DD-r2SCAN predicts that the N_O defect in ordered Hf0.5Zr0.5O2 (Pc) (O position, neighbour shell 2 Hf + 2 Zr averaging 2.19 Å, spin moment 0 μB at q = +7, 1 μB at q = +6, metastable at q = +6) (remark: it has rearranged away from the named sites; one charge is never the lowest (negative U); an unsure charge correction; a lower structure may be missing; the host also self-traps holes; such values missed their lab check) has a 0 K emission peak width (FWHM) for capture of a VBM hole by the +6 charge state of 0.56 eV.
r2SCAN ΔSCF on r2SCAN+rVV10 geometries gives a Cl atom (bonded to Ta of the surface; accepting an H bond from O) of reacted HCl (split into Cl (on Ta) and H (on O)) on amorphous Ta2O5 with 4.7 OH per nm² (coverage 0.79 per nm²) (remark: its lab check passed, but had no case like this; one small patch, and a learned potential made the glass; the surface is metastable, as it has a lower form; other products may be lower) a BE(Cl 2p3/2) relative to E_vac of the surface prior to adsorption (single-line experimental calibration) of 202.88 eV.
r2SCAN meta-GGA predicts that an O atom (bonded to 1 In and 2 Ga; 1.72 Å from the defect) at an O vacancy (charge +2; the missing O was bonded to 2 In and 2 Ga; nearest metals Ga at 1.7 Å, Ga at 2.2 Å, In at 2.5 Å, In at 2.9 Å and Ga at 3.1 Å) in a-In-Ga-O (cation ratio In:Ga = 1:5) (remark: not checked against measurements; a learned potential made the glass; includes a lasting rearrangement of the glass; without the cell's charged background, about 0.2 eV higher per unit of positive charge; with the core hole its sign may differ) has an initial-state contribution to the O 1s binding energy shift from the average over O atoms in the defect-free film of 0.37 eV and an O 1s BE shift (initial state only, same atom, defective minus pristine) of 0.48 eV.
rev-vdW-DF2 predicts that subsurface fluorine occupying an interstitial position in Cu(100) (most stable subsurface site at depths of 2.15 to 4.3 Å, 1.7 F per nm²) (remark: this method missed its lab check on pure metals) has a fluorine incorporation energy for μ_F = E(HF) − ½ E(H2) (gas-phase references, negative if exothermic) of 2.71 eV.
r2SCAN meta-GGA gives an O atom (neighbours Ga at 1.83 Å (which has 4 O), Ga at 1.86 Å (4 O), Ga at 1.96 Å (6 O); 3.93 Å from the defect) at an O vacancy with one H 2.4 Å away (charge -1; as H on metal; the missing O was bonded to 4 Ga; the metals nearest to the vacant site are Ga at 1.2 Å, Ga at 1.5 Å, Ga at 3.2 Å, Ga at 3.4 Å and Ga at 3.4 Å) in a-Ga2O3 (remark: such values missed their lab check; a learned potential made the glass; metals trap two of the electrons) a C_Q(¹⁷O) of 3.80 MHz and an EFG tensor asymmetry of 0.59.
ωB97X-D3(BJ) predicts that the reactant complex of the gas-phase protolysis Nb(CH3O)2Cl3 + CH3OH → Nb(CH3O)3Cl2 + HCl (singlet) has a Nb–Cl distance (bond broken in the reaction) of 2.41 Å, a Mayer bond order of the reaction's scissile Nb–Cl bond of 0.90, a H–O distance (bond broken in the reaction) of 0.97 Å, a Mayer bond order of the reaction's scissile H–O bond of 0.92, a r(Nb–O) for the bond made in the reaction of 2.31 Å and a Mayer bond index of the Nb-O bond that the reaction creates of 0.32.
rev-vdW-DF2 predicts that Ni(PF3)4* on Al-terminated Ni2Al3(10-11) has an internal Ni-P bond length of the adsorbate of 2.10 Å and a max. F-P bond length (adsorbate) of 1.59 Å.
PBEsol (partly with r2SCAN force constants) + T-matrix and Boltzmann transport predicts that interstitial Fe in wurtzite GaN (P63mc) (charge +1, 3 unpaired electrons, no free-carrier scattering, 1e20 defects/cm³, 300 K, relaxation-time approximation) (remark: the same calculation in r2SCAN missed its lab check on dopants that give free carriers; the defect's scattering is probably a little low; leaves out scattering by the defect's spin or reorientation) has a 50% accumulation frequency of the lattice thermal conductivity of 1.8 THz and a phonon MFP Λ at κ_cum/κL = 50% of 770 nm.
RPBE//rev-vdW-DF2 predicts that Al(CH3CH(CH2)CH3)2(acac) adsorbed on Al-terminated NiAl(100) (acac: acetylacetonate) (remark: the same calculation in rev-vdW-DF2 missed its lab check on binding energies) has a ΔG_ads (harmonic approximation, 200 °C, 10 Pa) of 0.62 eV, a ΔG_ads (harmonic approximation, 300 °C, 10 Pa) of 0.97 eV and a ΔG_ads (harmonic approximation, 400 °C, 10 Pa) of 1.32 eV.
r2SCAN on HSE06 geometries gives the (V_C–Si_C) defect complex in carbon (Fd-3m) (charge 0, spin 1, about D3d symmetry, nucleus: C with 4 C at 1.52 to 1.55 Å, 1.52 Å from the atom with the most spin, mean of 12 alike) (remark: in a test radical the isotropic part was over 25% off the all-electron value) an isotropic ¹³C hyperfine coupling constant of -2.10 MHz and a b(¹³C) (where A∥ = a + 2b) of 1.05 MHz.
harmonic transition-state theory on rev-vdW-DF2 predicts that the reaction WO(CH3)Cl3* + H* → WOCl3* + CH4* on W(110) (remark: this method missed its lab check on barriers; the barrier may be far too high, as the path may not begin at the reactant's lowest pose) has a log10 of the site-normalized forward rate constant in s⁻¹ at unit coverages, 200 °C of 0.0, a log10 of the site-normalized forward rate constant in s⁻¹ at unit coverages, 300 °C of 2.4, a log10 of the site-normalized forward rate constant in s⁻¹ at unit coverages, 400 °C of 4.1 and a log10 of the reverse rate constant in s⁻¹ at 300 °C, per site at unit coverages of -2.6.
LC-ωPBE-D3(BJ)/SMD//B3LYP-D4 gives the aqueous cleavage of the Al-N bond of Al(NH2)2(NH3)-NHAl(NH2)2(NH3) (a cluster model of AlN) by HCl (3 further explicit waters, etchant at 1 mol/L, its parts already together, direct path with no adduct) (remark: this method missed its lab check; the metal has fewer neighbors than in many solids, so may react far more easily than its film; the metal may hold too few waters; ωB97M-V's barriers on metals are below measured ones; forms with a further bridge, which can be much lower, were left out) a ΔG‡ at 25 °C (maximum rise in G from the reactants or any prior minimum) of 105.6 kJ/mol and a log10 of the reaction rate per bond in 1/s from the Eyring equation at 25 °C with the preassociated etchant complex at 1 M of -5.7.
BEEF-vdW on rev-vdW-DF2 geometries gives an ordered monolayer of the thiol C18H38S (R-SH → RS* + ½ H2, R = octadecyl) on bare Ti(0001) (3.85 molecules per nm², 2 per cell) (remark: this kind of calculation missed its lab check; r2SCAN+rVV10's magnetism here may be an artefact; such changes were mostly too negative; without spin, though the layer may be magnetic) a work function shift ΔΦ on coating of -1.64 eV.
r2SCAN meta-GGA gives an O atom (bonded to 3 In and 1 Zn; 3.60 Å from the defect) at interstitial H (charge -1; as H on metal; nearest metals Zn at 1.7 Å, Zn at 1.7 Å, In at 3.2 Å, In at 3.2 Å and Zn at 3.5 Å) in In-Ga-Zn oxide (amorphous, 2:1:2 metal atomic ratio) (remark: not checked against measurements; a learned potential made the glass; usually not the lowest form at this charge; without the cell's charged background, about 0.2 eV higher per unit of positive charge; with the core hole its sign may differ) an initial-state contribution to the O 1s binding energy shift from the average over O atoms in the defect-free film of 0.36 eV and an O 1s BE shift (initial state only, same atom, defective minus pristine) of -0.11 eV.
HSE06 hybrid DFT gives the (S_O–Mg_Si) defect complex in alpha-quartz silica (most stable configuration of each charge state) (remark: not checked against measurements) a formation energy relative to the unstrained crystal at -1.5% hydrostatic volume strain, defect charge 0 of 27 meV, a formation energy relative to the unstrained crystal at +1.5% hydrostatic volume strain, defect charge 0 of -18 meV, an E_form(ε_biax = -2%) − E_form(ε_biax = 0), (001) plane, q = 0 of -1 meV, an E_form(ε_biax = +2%) − E_form(ε_biax = 0), (001) plane, q = 0 of 65 meV, a formation enthalpy change of the defect in charge state 0 with uniaxial loading along [100] to -1% strain, preferred orientation of -60 meV and a formation enthalpy change of the defect in charge state 0 with uniaxial loading along [100] to +1% strain, preferred orientation of -79 meV.
r2SCAN-D4/SMD//B3LYP-D4 gives the HfF3-NH2 + HF2⁻ reaction in water (Hf–N cleavage, cluster model of an oxidized Hf nitride surface) (with 3 extra explicit water molecules and 1 M etchant, route where the new group first attaches to the metal) (remark: this method missed its lab check; the change with temperature is unreliable; the metal has fewer neighbors than in many solids, so may react far more easily than its film; the metal may hold too few waters; ωB97M-V's barriers on metals are below measured ones) a lg(k/s⁻¹) per bond from Eyring theory at 80 °C and c(etchant) = 1 mol/L of 6.1.
rev-vdW-DF2 predicts that the reaction CH2CHCH(CH2)O* + O* → CH2CCH(CH2)O* + OH* on the Ir(100) surface (remark: this method missed its lab check) has an activation barrier from reactants adsorbed at infinite separation of 1.15 eV.
HSE06 on r2SCAN+rVV10 geometries gives zinc blende AlN with Sr on 12.5% of the cation sites and Ti on 12.5% of the cation sites (stress-free, one quasi-random Al36Sr6Ti6N48 cell) (remark: not checked against measurements) a ΔE relative to wurtzite of 66.4 meV per formula unit.
PBEsol on r2SCAN geometries gives K migration by the vacancy mechanism in Mo2C (Pbcn) (on Mo's site, paired with a vacancy of Mo, axes a < c < b) (remark: not checked against measurements) a solute–vacancy binding energy (positive = attractive) of 2.46 eV.
PBEsol ΔSCF on HSE06 geometries predicts that a Hf atom (bonded to 5 O at 1.90 to 2.19 Å; 2.1 Å from the defect's centre; 1.7 Å into the monoclinic HfO2 from the interface) at an O vacancy (charge 0; 3.5 Å into the monoclinic HfO2 from the interface) in a stack of m-HfO2(001) on a-SiO2 (remark: atoms' shifts narrowly missed their lab check; one small model of the interface; the frozen core made Hf's shifts 21% too large in test molecules) has a Hf 4f binding energy shift with respect to the same atom without the defect of -0.65 eV, a ΔEB^initial(Hf 4f) vs. the same atom without the defect of -0.25 eV and a final-state relaxation contribution to the Hf 4f BE shift vs. the same atom with no defect of -0.40 eV.
r2SCAN+rVV10//rev-vdW-DF2 predicts that the reaction SiH2Cl2* → SiH2Cl* + Cl* on Si-terminated tetragonal WSi2(112) precovered with 14.5 Si per nm² (1.24 nm² cell) (remark: not checked against measurements; the surface itself rearranges; the layer rearranges into a lower form than its reference; an adsorbed state may be short-lived; the search may have missed a lower arrangement of the layer) has a ΔrE for separately adsorbed species of -1.31 eV.
optB86b-vdW on r2SCAN geometries predicts that the Ga_Hf defect in hafnium carbide (Fm-3m) (chemical potentials bounded by the elemental phases or spontaneous vacancy formation, competing compounds not considered) (remark: not checked against measurements) has a dissolution energy of Ga from bulk Ga (Hf-rich) of 5.25 eV and a dissolution energy of Ga from bulk Ga (C-rich) of 3.83 eV.
LC-ωPBE-D3(BJ)/SMD//B3LYP-D4 gives the splitting of the silicon model compound Si(SiH3)(OH)2-SiH3 at the Si-Si bond by HF in water (1 extra explicit H2O, 1 M etchant, associative mechanism) (remark: this method missed its lab check) a free energy of the pre-reaction complex with respect to the isolated reactants at 25 °C of 22.8 kJ/mol, a free energy of activation from the separated reactants to the first transition state at 25 °C (Si–F bond formation with 2 hydrogen transfers) of 77.1 kJ/mol, a ΔG of the adduct intermediate with respect to the separate reactants at 25 °C of 55.9 kJ/mol, a Gibbs free energy of TS2 (Si–Si cleavage and H transfer) relative to the separated reactants at 25 °C of 108.0 kJ/mol and a relative Gibbs energy of the post-reaction complex (25 °C, separated reactants as zero) of -102.9 kJ/mol.
PBEsol ΔSCF on r2SCAN+rVV10 geometries predicts that an I atom (bonded to 3 Mo of the surface) of reacted TiI4 (split into I3Ti (on Mo) and I (on Mo)) on clean (110) surface of molybdenum (adsorbate coverage of 0.89 per nm²) (remark: not checked against measurements; other products may be lower) has a core-level I 3d5/2 binding-energy shift (relative to I bonded to Ti in gaseous titanium tetraiodide, after adding the adsorbate-free surface's work function) of -1.22 eV.